Simulation summary

Within DFT (PBEsol), InAlP₂ (Cm) is found to have a heat of formation of -0.38 eV per atom.
Within HLE17, the (110) facet of NiAl₅ (P4/mmm) (9.9 Å slab) is found to have a calculated bandgap energy of 0.00 eV.
Cr at the W position (Cr_W) in Rh₂WO₆ (P4₂/mnm) (substitution level 1/4) was studied in PBEsol+DMFT, where its largest lasting magnetic moment of any d shell in the paramagnetic regime equals 2.605 Bohr magnetons and its highest instantaneous on-site magnetic moment of the d electrons equals 2.883 Bohr magnetons.
Within DFT (r2SCAN), the (100) facet of BaMg₂Si₂ (I4/mmm) (13.8 Å slab) is found to have a DOS within ~0.2 eV of EF of 0.217 states/eV per atom.
A neutral Cr vacancy (V_Cr) in Ti₃Cr₂C₂N₃ (R-3m) (supercell of 40 atoms) was studied in DFT (r2SCAN), where its average outward movement of the atoms coordinating the defect site equals 0.064 Å and its max. displacement of host atoms equals 0.099 Å.
Zr₅TiPd₁₀ (I4mm) was studied in DFT (r2SCAN), where its theoretical density equals 9.461 g/cm^3, its average nearest-neighbor distance ⟨dNN⟩ equals 2.756 Å, its a equals 4.856 Å, its unit-cell edge length c equals 23.34 Å, its average distance d_avg from Ti to the 14 nearest atoms equals 3.013 Å and its average distance d_avg from Zr to the 14 nearest atoms equals 3.024 Å.
Sr₄Cu₄Bi₃Sb (Imm2) was studied in DFT (r2SCAN), where its theoretical density equals 6.865 g/cm^3, its average nearest-neighbor distance ⟨dNN⟩ equals 2.901 Å, its a equals 4.599 Å, its lattice constant b equals 17.87 Å, its unit-cell edge length c equals 7.967 Å and its average distance d_avg from Bi to the 3 nearest atoms equals 2.671 Å.
In₆GaPAs₆ (Imm2) was studied in PBEsol+D3(BJ), where its calculated energy of the lowest unoccupied state relative to the highest occupied state equals 0.000 eV.